Calculated properties

Formula & Symmetry & Case & Method & Remark & Result \\
\hline
amorphous Ga-Zn oxide (Ga:Zn = 1:5) & - & Zn atom (bonded to 5 O and 1 H; to 5 O without the defect; 2.05 Å from the defect) at an O vacancy with one H 2.4 Å away (charge -1; as H on metal; the missing O was bonded to 4 Zn; the metals nearest to the vacant site are Zn at 1.6 Å, Zn at 1.6 Å, Zn at 1.8 Å, Zn at 2.3 Å and Zn at 3.2 Å) & r²SCAN & not checked against measurements; a learned potential made the glass; the structure isn't a minimum in HSE06; it may ionize in a larger cell; metals trap two of the electrons, and in HSE06 such forms are almost never as stable as charge +1; without the cell's charged background, about 0.2 eV higher per unit of positive charge; with the core hole its sign may differ & initial-state Zn 1s core-level binding energy shift relative to the Zn average in the defect-free film 0.17 eV; initial-state Zn 1s core-level shift (CLS) from the same atom's binding energy in the pristine structure 0.06 eV \\
diamond(110):H & - & reaction H(g) + H* → H2(g) (abstraction by a radical) at a surface C atom, 1.07 nm² slab cell & transition-state theory on HSE06-D3(BJ)//r²SCAN+rVV10 & r2SCAN+rVV10 missed its lab check on barriers & lg(r/s⁻¹) per free surface site, gas → TS, 1 Torr, 700 °C 5.2; lg(r/s⁻¹) per free surface site, gas → TS, 1 Torr, 900 °C 5.2; lg(r/s⁻¹) per free surface site, gas → TS, 1 Torr, 1100 °C 5.3 \\
an antiparallel bilayer of GaSe-type InTe in AbbA BaaB stacking & - & sites lettered from the bottom, anions in capitals & rev-vdW-DF2 & not checked against measurements & E$_v$ vs. top-surface vacuum level -5.273 eV; conduction-band minimum (CBM) measured from the upper-surface vacuum level -4.351 eV \\
gaseous SeO2(OH) & - & name: hydroxodioxoselenium & G0W0@ωB97X-D3(BJ)//ωB97X-D3(BJ) & not checked against measurements & vertical ionization energy from occupied level 7 (counted from the HOMO, degenerate levels as one) 13.8 eV; vertical ionization energy from occupied level 8 (counted from the HOMO, degenerate levels as one) 14.8 eV; vertical ionization energy from occupied level 9 (counted from the HOMO, degenerate levels as one) 15.5 eV; vertical ionization energy from occupied level 10 (counted from the HOMO, degenerate levels as one) 15.7 eV; vertical ionization energy from occupied level 11 (counted from the HOMO, degenerate levels as one) 16.1 eV; vertical ionization energy from occupied level 12 (counted from the HOMO, degenerate levels as one) 16.2 eV \\
dimer-reconstructed Si$_{0.5}$Ge$_{0.5}$(100) bearing OH on Si and H on Ge in all dimers, in an alternating left-right pattern along the row & - & F atom (in F5W; bonded to W; accepting an H bond from O; one of 5 alike) of the adsorbed product of the step O-H* + WF6 → O-WF5* + HF, surface coverage 0.82 nm⁻² & r²SCAN ΔSCF on r²SCAN+rVV10 geometries & its lab check passed, but had no case like this; one random arrangement of the alloy; the product may have lower forms; less sure, as electrons probably drifted into a level that the hole pulls down & BE(F 1s) relative to E$_{vac}$ of the surface prior to adsorption (single-line experimental calibration) 689.87 eV \\
F-terminated bixbyite In$_2$O$_3$(111) (3.4 F nm⁻²) & - & ligand transfer F* + Al(CH3)3 → CH3* + AlF(CH3)2, which hands CH3 to a top In atom (originally bonded to 3 O and 3 F; already with 2 CH3 in place of as many F; already 2.7 Å from its original site), lateral cell area of 1.78 nm² & RPBE//r²SCAN+rVV10 & r2SCAN+rVV10 missed its lab check on barriers; a higher saddle may lie on the way; other bonds change too; the reagent may bind far more strongly at the surface's O & overall energy barrier, desorption included (largest energy rise from any state to any later state) 1.45 eV \\
bilayer of GaSe-type Ga2SSe (S-Ga-Ga-Se from the bottom) on PtSe2 in AbC AbbA stacking & - & site letters run upward, cations lowercase and anions uppercase, layers constrained to equal in-plane lattice constants & optB86b-vdW & not checked against measurements & electrostatic potential difference (vacuum above minus vacuum below) 390.2 mV; interlayer shear mode frequency in the rigid-layer approximation 17.2 cm⁻¹; interlayer breathing mode frequency in the rigid-layer approximation 23.6 cm⁻¹ \\
the aqueous cleavage of the Sn-N bond of Sn(OH)3-NHSn(OH)3 (a cluster model of the oxidised surface of a nitride of Sn) by HCl & - & 3 further explicit waters, etchant at 1 mol/L, its parts already together, a path on which the metal first binds the new group & ωB97M-V/SMD//B3LYP-D4 & this method missed its lab check; the change with temperature is unreliable; the metal has fewer neighbors than in many solids, so may react far more easily than its film; the metal may hold too few waters; ωB97M-V's barriers on metals are below measured ones; forms with a further bridge, which can be much lower, were left out & ΔG‡ at 80 °C (maximum rise in G from the reactants or any prior minimum) 72.4 kJ/mol; log10 of the reaction rate per bond in 1/s from the Eyring equation at 80 °C with the preassociated etchant complex at 1 M 2.2 \\
amorphous Ga$_2$O$_3$ & - & Ga atom (neighbours O at 1.87, 2.00, 2.05 and 2.06 Å; H at 1.52 Å; nearest metal Ga at 3.03 Å; 1.52 Å from the defect) at an O vacancy with one H 2.5 Å away (charge -1; as H on metal; the missing O was bonded to 3 Ga; the metals nearest to the vacant site are Ga at 1.1 Å, Ga at 1.6 Å, Ga at 2.5 Å, Ga at 3.1 Å and Ga at 3.4 Å) & HSE06 ΔSCF on r²SCAN geometries & not checked against measurements; a learned potential made the glass; metals trap two of the electrons; without the cell's charged background, about 0.2 eV higher per unit of positive charge & Ga 2p core-level binding energy shift relative to the Ga average in the defect-free film -0.57 eV \\
the reaction Co(CO)4* → Co(CO)3* + CO* on Si-terminated CoSi2(111) precovered with 5.4 I per nm² & - & 1.12 nm² cell & optB88-vdW//rev-vdW-DF2 & the same calculation in rev-vdW-DF2 missed its lab check on clean surfaces' barriers; the barrier may be too high, as the path starts above the reactants' lowest state & transition-state energy relative to the adsorbed reactant 0.55 eV; E$_a$,app (from the gas-phase reactant) -0.68 eV \\
Ru(10$\bar{1}$0) whose terrace holds 1.1 Cl atoms per nm² & - & etch step *RuO2Cl + *Cl → RuO2Cl2(g) (the Ru is an adatom, and takes Cl from the terrace), lateral cell area of 0.92 nm² & r²SCAN+rVV10 & not checked against measurements; r2SCAN+rVV10's magnetism here may be an artefact & energy change of reaction through to fully separated products 8.20 eV; reaction energy to the adsorbed products, before desorption 0.38 eV; E$_{des}$(product) 7.81 eV; ΔE$_{reaction}$ (product adsorbed, most stable form found) 0.28 eV; ΔE$_{des}$ of the volatile product from its most stable adsorbed configuration located 7.92 eV \\
aqueous cleavage of the Si-H bond of SiH3-H by F⁻ with NH4⁺ & - & 1 M pre-complexed etchant, +3 explicit H2O, associative route & r²SCAN-D4/SMD//B3LYP-D4 & this method missed its lab check & ΔG‡ at 25 °C (maximum rise in G from the reactants or any prior minimum) 75.0 kJ/mol; log10 of the reaction rate per bond in 1/s from the Eyring equation at 25 °C with the preassociated etchant complex at 1 M -0.3 \\
clean Mo(110) & - & band of the in-plane vibration of H bonded to three Mo (the lower in wavenumber of 2 such; one mode per cell) at the reacting site before the step OMe* + H* → MeOH (earlier: MeOH dissociates at a bond to H), lateral cell size 1.1 nm² & r²SCAN+rVV10 & not checked against measurements & infrared intensity I$_⊥$ (per cell, field perpendicular to the surface plane) 0.0 km/mol \\
Si2CN4 & Aea2 & Ag on Si's site & r²SCAN & - & nearest-neighbour Ag–N distance, charge state -3 2.14 Å; Δr(Ag) from the lattice site, q = -3 0.82 Å \\
zinc-blende CdTe & - & H dopant on a Te site & r²SCAN+rVV10 with HSE06 band edges & spin-orbit coupling matters here, and is left out; this method missed its lab check & (-1/+1) thermodynamic transition level above the valence band edge 1.21 eV; (-1/+1) thermodynamic transition level below the conduction band edge 0.36 eV \\
quartz (SiO$_2$) & P3$_2$21, no. 154 & defect pair of an O self-interstitial and a Hf dopant on a Si site, charge +2, spin 1, about C1 symmetry, nucleus: O with 2 Si at 1.62 Å, 2.78 Å from the atom with the most spin & r²SCAN on HSE06 geometries & in a test radical the isotropic part was over 25% off the all-electron value & isotropic ¹⁷O hyperfine constant A$_{iso}$ -4.65 MHz; anisotropic ¹⁷O hyperfine coupling constant b (A∥ = a + 2b) -2.05 MHz \\
indium- and lanthanum-codoped wurtzite AlN, with 4.17% and 4.17% of cation sites occupied, respectively & - & stress-free, single Al$_{44}$In$_2$La$_2$N$_{48}$ special quasirandom structure, lowest-barrier path found without constraints for polarization reversal in 48 formula units & GGA-PBEsol & not checked against measurements & polarization reversal barrier 79.6 meV per formula unit \\
c-BN & - & C dopant on a N site, spin-polarized, total moment 0 μB at charge state +1 and 1 μB at charge state 0 & r²SCAN & one charge would lose its carrier to a band; from an extrapolated curve; such values missed their lab check & Franck–Condon shift d$_{FC}$ in charge state +1, from the geometry of charge state 0 0.24 eV; Huang-Rhys parameter for charge state +1, from the relaxed geometry of charge state 0 2.4 \\
ordered Hf$_{0.5}$Zr$_{0.5}$O$_2$ & Pc, no. 7 & defect pair of a Si dopant on a Hf site and a Ga dopant on a Hf site, polar orthorhombic phase, alternating Hf/Zr (001) layers, charge state 0, S = 1/2, approximately C1 symmetry & DD-PBE0 on HSE06 geometries & a lower, rearranged state exists & summed spin population Σρ(Ga) 0.00 electrons; summed spin population Σρ(Hf) 0.00 electrons; summed spin population Σρ(O) 1.02 electrons; summed spin population Σρ(Si) -0.01 electrons; summed spin population Σρ(Zr) -0.01 electrons \\
amorphous oxide of In and Zn in the atomic ratio 1:5 & - & In atom (bonded to 6 O; 3.77 Å from the defect) at interstitial H (charge -1; as H on metal; nearest metals Zn at 1.7 Å, Zn at 1.7 Å, Zn at 1.7 Å, Zn at 3.3 Å and Zn at 3.4 Å) & LAK on r²SCAN geometries & such values missed their lab check, which had only other elements; a learned potential made the glass; usually not the lowest form at this charge & ¹¹⁵In nuclear quadrupole coupling constant (C_Q) 175 MHz \\
Co diffusion along the Σ11 (113)[1$\bar{1}$0] symmetric tilt grain boundary in fcc Cu & - & - & RPBE & the same calculation in r2SCAN missed its lab check & energy penalty for substitutional occupancy by Co relative to its most stable state there 0.00 eV; substitutional cobalt–copper vacancy pair energy relative to the most stable cobalt state there 0.86 eV; ΔE of the Co interstitial or interstitialcy vs. the most stable Co configuration there 1.75 eV \\
clean monoclinic ZrO$_2$($\bar{1}$11) surface & - & N atom (bonded to H, C and Si, and to Zr of the surface) of intact adsorbed SiH2(NHtBu)2, surface coverage 0.75 nm⁻² & HSE06 ΔSCF on r²SCAN+rVV10 geometries & not checked against measurements & core-level N 1s binding-energy shift (relative to N bonded to H, C and Si in gaseous SiH2(NHtBu)2) 0.08 eV \\
amorphous Ga-Zn oxide (Ga:Zn = 5:1) & - & Ga atom (with a share of the trapped electrons; neighbours O at 1.90, 1.93 and 2.04 Å; nearest metal Ga at 2.51 Å; 2.11 Å from the defect) at an O vacancy holding one H (charge -1; as H on metal; the missing O was bonded to 3 Ga; nearest metals Ga at 1.6 Å, Ga at 2.1 Å, Ga at 2.2 Å, Zn at 3.2 Å and Ga at 3.6 Å) & LAK ΔSCF on r²SCAN geometries & not checked against measurements; a learned potential made the glass; metals trap two of the electrons; without the cell's charged background, about 0.2 eV higher per unit of positive charge & Ga 2p core-level binding energy shift relative to the Ga average in the defect-free film -0.22 eV \\
ZnGaInO$_4$ & - & PKA on the O sublattice, layered Ga/Zn-ordered phase, axes b < a < c, first shell 1 Ga and 3 In, N = 182, 0 K, initial velocity along [-0.05 1 0.05], 39° from the nearest neighbour bond, O atom 3.3 Å along the track at 0.5 Å impact parameter, one trajectory, recoil energy 15.7 eV & r²SCAN molecular dynamics & may be off, as a trajectory didn't conserve energy well & PKA displacement magnitude Δr(t = 27.9 fs) 2.54 Å; PKA displacement magnitude Δr(t = 41.22 fs) 3.15 Å; PKA displacement magnitude Δr(t = 64.1 fs) 3.85 Å; PKA displacement magnitude Δr(t = 94.28 fs) 3.92 Å; PKA displacement magnitude Δr(t = 139.28 fs) 3.92 Å; PKA displacement magnitude Δr(t = 209.83 fs) 3.53 Å \\
H$_3$O⁺-mediated Si–O bond hydrolysis in Si(OH)$_2$F–OSi(OH)$_3$ (SiO$_2$ cluster model) in aqueous solution & - & associative pathway, 4 additional explicit waters, etchant concentration 1 mol/L & ωB97M-V/C-PCM//B3LYP-D4 & this method missed its lab check; a structure keeps a stray imaginary mode; probably too high, as the hydronium must stay beside the bond & relative free energy ΔG of the adduct IM1 at 25 °C (separated reactants taken as zero) 48.3 kJ/mol \\
clean monoclinic HfO$_2$(001) surface & - & F atom (bonded to C) of intact adsorbed CHF3, surface coverage 0.95 nm⁻² & r²SCAN ΔSCF on r²SCAN+rVV10 geometries & its lab check passed, but had no case like this; the surface is metastable, as it has a lower form; a bond of the surface opens & BE(F 1s) relative to E$_{vac}$ of the surface prior to adsorption (single-line experimental calibration) 695.19 eV \\
zinc-blende GaAs & - & Fe interstitial, charge +2, spin 2, about C3v symmetry, nucleus: As with 1 Fe at 2.48 Å and 4 Ga at 2.51 to 2.55 Å, 2.48 Å from the atom with the most spin, mean of 3 alike & HSE & - & ⁷⁵As nuclear quadrupole coupling constant -28.0 MHz; EFG asymmetry parameter η 0.88; Voronoi spin population of the atom 0.085 electrons; net s-electron spin within the atom's projector augmented-wave sphere 0.002 electrons; PAW-sphere p spin population of the atom 0.043 electrons; d-projected spin magnetization within the atom's PAW sphere 0.001 electrons \\
rutile TiO$_2$ & P4$_2$/mnm, no. 136 & Cr dopant on a Ti site, spin-polarized, total moment 2 μB at charge state 0 and 3 μB at charge state -1 & HISS & depends on the cell's size; such values missed their lab check & vertical luminescence energy for conduction-band electron capture, initial defect charge 0 1.80 eV; vertical absorption energy for exciting an electron from the defect at charge -1 to the conduction band 4.08 eV \\
3C-SiC(001)-2×1, otherwise covered with H & - & reaction H2O(g) → OH* + H* (dissociative adsorption) at the two atoms of one dimer (bare Si and bare Si), 1.52 nm² slab cell & HSE06-D3(BJ)//r²SCAN+rVV10 & r2SCAN+rVV10 missed its lab check on barriers & forward reaction barrier from the adsorbed state 0.39 eV; apparent barrier referenced to separated reactants -0.91 eV; barrier for the reverse reaction 3.07 eV \\
gaseous CdH2 & - & name: cadmium dihydride & binary-encounter-Bethe (BEB) theory on Hartree-Fock orbitals with an ωB97M-V threshold & this method missed its lab check & total electron-impact ionization cross section at the peak 5.10 Å² \\
β-Si$_3$N$_4$(0001) surface terminated with 6.0 NH$_2$ and 6.0 NH per nm² & - & band of the antisymmetric N-H stretch of weakly hydrogen-bonded NH2 bonded to Si (one mode per cell) at the reacting site after the step N-H* + Hf(NEtMe)4 → N-Hf(NEtMe)3* + HNEtMe, lateral cell size 1.5 nm² & GGA-PBEsol & not checked against measurements; the product may have lower forms; rough, from few k-points & infrared band strength per cell, summed over the two in-plane axes 27 km/mol \\
AlOs & Pm$\bar{3}$m, no. 221 & migration of the Br interstitial & r²SCAN + harmonic transition-state theory & not checked against measurements; the small cell strains the interstitial, raising its energy; the small cell strains the saddle, raising its energy; most of the impurity would be trapped at vacancies, so a measured diffusivity would be lower & log₁₀[D(100 °C)/(m² s⁻¹)] -20.2; log₁₀[D(400 °C)/(m² s⁻¹)] -14.1; log₁₀[D(800 °C)/(m² s⁻¹)] -11.2; diffusion activation energy Q (from the slope of the Arrhenius plot at 400 °C) 1.02 eV; log₁₀ of the diffusivity prefactor in m²/s at 400 °C -6.4 \\